ordered Hf0.5Zr0.5STe, two-dimensional crystal, uniaxially strained in-plane by +1.5%, normal to a shortest lattice vector by DFT-PBEsol -> workfunction 5.07 eV
NpSO5, two-dimensional crystal by DFT-PBEsol (remark: doubtful) -> workfunction 6.30 eV
AgSbGa2S5, two-dimensional crystal, -1% in-plane biaxial strain by DFT-PBEsol (remark: doubtful) -> workfunction 3.97 eV
Na3Ga3Se4Te2, two-dimensional crystal by DFT-PBEsol (remark: doubtful) -> workfunction 5.15 eV
Ti2MoS6, two-dimensional crystal, lattice parameters set to W2MoS6 values by DFT-HSE06 (remark: doubtful: this k-mesh is coarse for a metal) -> workfunction 5.90 eV
GeGa2Se4, two-dimensional crystal by DFT-r2SCAN (remark: doubtful) -> workfunction 5.30 eV
CrSe2, two-dimensional crystal by DFT-HSE06 (remark: not the ground state; doubtful: this k-mesh is coarse for a metal) -> workfunction 6.41 eV
TaSSe, two-dimensional crystal, lattice parameters set to MoSSe values by optB88-vdW (remark: doubtful) -> workfunction 5.88 eV
Nb2MoS6, two-dimensional crystal by DFT-r2SCAN -> workfunction 6.22 eV
TiSe2, two-dimensional crystal by DFT-r2SCAN -> workfunction 5.41 eV
ZnIn2S4, two-dimensional crystal by DFT (LDA) (remark: doubtful) -> workfunction 6.68 eV
Hf4Se3Te5, sheet by rev-vdW-DF2 -> workfunction 4.91 eV
WMo2ReS8, two-dimensional crystal, uniaxial strain εxx = -1%, x ∥ shortest lattice vector by DFT-r2SCAN -> workfunction 4.20 eV
ZrSnSSe3, two-dimensional crystal, uniaxially strained in-plane by +2%, normal to a shortest lattice vector by DFT (LDA) (remark: doubtful) -> workfunction 6.00 eV
Sn2NbS6, sheet by DFT-r2SCAN -> workfunction 5.77 eV
TaMoS2Se2, two-dimensional crystal by DFT-r2SCAN (remark: doubtful) -> workfunction 5.98 eV